DFT-r2SCAN run on rhombohedral SrPd4O8 [R-3m, no. 166] finished: rms thermal displacement of Sr atoms parallel to c at 298 K = 0.081 Å, root mean square atomic displacement (Sr, ⊥ c, 298 K) = 0.111 Å, rms thermal displacement of Pd atoms parallel to c at 298 K = 0.089 Å, root mean square atomic displacement (Pd, ⊥ c, 298 K) = 0.060 Å, rms thermal displacement of O atoms parallel to c at 298 K = 0.095 Å, root mean square atomic displacement (O, ⊥ c, 298 K) = 0.079 Å
DFT-r2SCAN run on bixbyite indium oxide finished: F_vib including zero-point energy at 50 K = 61 meV atom⁻¹, F_vib including zero-point energy at 100 K = 59 meV atom⁻¹, F_vib including zero-point energy at 200 K = 50 meV atom⁻¹, F_vib including zero-point energy at 298 K = 33 meV atom⁻¹, F_vib including zero-point energy at 600 K = -58 meV atom⁻¹, F_vib including zero-point energy at 1000 K = -233 meV atom⁻¹
r2SCAN+rVV10 run on monoclinic ZnInGeAs3 [Cm, no. 8], 600 K finished: median heat-carrier MFP = 83 nm, median phonon group velocity (heat-carrying modes) = 2.4 km/s, thermal-conductivity-weighted median phonon lifetime = 32 ps
DFT-r2SCAN run on La8O8Te3Se [P4/mmm], at 600 K finished: wavenumber below which vibrational modes carry 50% of the heat current = 73 cm-1, wavenumber below which vibrational modes carry 90% of the heat current = 352 cm-1